CsAgCu2Se2 [P-31m] / DFT (PBE) / formation energy from the elements -0.47 eV/atom